| compound | system | functional | remark | E_ads of the molecule (negative = bound) [eV] |
|---|---|---|---|---|
| a-Si₃N₄ slab terminated by NH₂ (4.3 nm⁻²) and NH (4.3 nm⁻²) | MoCl5 adsorbed on a full inhibitor layer of acetylacetone (enol) (bound by Hacac + NH2* → C5H7O2* + NH3; 3.4 per nm²), less one molecule per cell,, supercell area of 1.16 nm² | r2SCAN+rVV10 | not checked against measurements; one patch of a glass that a learned potential made; the slab has a lower form | -1.51 |
| amorphous Al₂O₃ surface with an OH density of 7.2 nm⁻² | trichloro(propyl)silane adsorbed, supercell area of 1.11 nm² | r2SCAN+rVV10 | not checked against measurements; includes a surface proton's move; one patch of a glass that a learned potential made; the slab has a lower form | -0.95 |
| methylated amorphous SiO2 (a model of SiOCH), with 2.8 Si-CH3 and 1.4 OH per nm² | tricarbonyl(trimethylenemethane)ruthenium adsorbed on a full inhibitor layer of HCOOH (bound by HCOOH + OH* → CHO2* + H2O; 1.4 per nm²), less one molecule per cell,, 1.45 nm² cell | rev-vdW-DF2//r2SCAN+rVV10 | not checked against measurements; one patch of a glass that a learned potential made; the slab may have a lower form | -0.45 |
| clean Ru(0001) | (benzene)(1,3-cyclohexadiene)ruthenium adsorbed on a full inhibitor layer of acetic acid (bound by AcOH → C2H3O2* + ½ H2; 7.6 per nm²), less one molecule per cell,, supercell area of 1.57 nm² | r2SCAN+rVV10 | not checked against measurements | -0.54 |
| bare TiN(100) surface | Mo(C6H6)2 adsorbed, supercell area of 1.16 nm² | rev-vdW-DF2//r2SCAN+rVV10 | not checked against measurements; a structure isn't fully relaxed | -0.72 |
| clean Cu(111) | dichlorobis(cyclopentadienyl)hafnium adsorbed on a full inhibitor layer of aniline (bound by aniline → C6H6N* + ½ H2; 5.4 per nm²), supercell area of 1.48 nm² | optB88-vdW//r2SCAN+rVV10 | not checked against measurements | -0.61 |
| amorphous HfO₂ surface with an OH density of 6.7 nm⁻² | HfCl4 adsorbed on a full inhibitor layer of 3-hexyne (bound by hexyne + H* → C6H11*; 2.5 per nm²), supercell area of 1.19 nm² | optB88-vdW//r2SCAN+rVV10 | not checked against measurements; one patch of a glass that a learned potential made | -1.40 |
| Si₀.₅Ge₀.₅(100)(2×1) at 1 ML H coverage (one H on each dimer atom) | PCl3 adsorbed, supercell area of 1.22 nm² | ωB97M-V//r2SCAN+rVV10 | not checked against measurements; one random arrangement of the alloy | -0.41 |
| OH-terminated disordered RuO₂ layer on Ru(0001) at 3.8 OH/nm², modelling native ruthenium oxide | butylphosphonic acid adsorbed, supercell area of 1.57 nm² | rev-vdW-DF2//r2SCAN+rVV10 | not checked against measurements; a lower, reacted state exists; its electronic state is in doubt; one patch of a glass that a learned potential made | -1.76 |
| clean Mo(110) | tetrakis(dimethylamido)hafnium adsorbed on a full inhibitor layer of acetic acid (bound by AcOH → C2H3O* + O* + ½ H2; 3.9 per nm²), less one molecule per cell,, supercell area of 1.54 nm² | rev-vdW-DF2//r2SCAN+rVV10 | not checked against measurements | -1.28 |
| clean W(110) | (cyclopentadienyl)tris(dimethylamido)hafnium adsorbed on a full inhibitor layer of acetic acid (bound by AcOH → C2H3O2* + ½ H2; 7.4 per nm²), less one molecule per cell,, supercell area of 1.48 nm² | r2SCAN+rVV10 | not checked against measurements | -0.51 |
| pristine C54-TiSi₂(001) | tricarbonyl(trimethylenemethane)ruthenium adsorbed on a full inhibitor layer of aniline (bound by aniline → C6H6N* + H*; 4.5 per nm²), supercell area of 1.57 nm² | r2SCAN+rVV10 | not checked against measurements; the slab has a lower form | -0.42 |